Task: estimate the DFT-r2SCAN result for SrCuSi2 (P21/m).
Answer: mean interband ε2 from 800 to 2500 nm 23

Q: What does DFT-r2SCAN give for CuHf4Si4 (C2/m, monoclinic)?
A: The mean interband ε2 from 800 to 2500 nm is 29.

Task: estimate the DFT-r2SCAN result for Ge3SrTa (P63/mmc, hexagonal).
Answer: mean interband ε2 from 800 to 2500 nm 25

Task: estimate the DFT-r2SCAN result for Ge5Ti4W2 (Ibam, orthorhombic).
Answer: mean interband ε2 from 800 to 2500 nm 41

Task: estimate the DFT-r2SCAN result for Pt2ScSn (Pmmn, orthorhombic).
Answer: mean interband ε2 from 800 to 2500 nm 34

Task: estimate the DFT-r2SCAN result for N5Y6 (C2/m, monoclinic).
Answer: mean interband ε2 from 800 to 2500 nm 7.7

Task: estimate the DFT-r2SCAN result for PPtZr (P-6m2, hexagonal).
Answer: mean interband ε2 from 800 to 2500 nm 8.3

Q: What does r2SCAN+rVV10 give for SmTe2 (P4/nmm, tetragonal)?
A: The mean interband ε2 from 800 to 2500 nm is 2.1.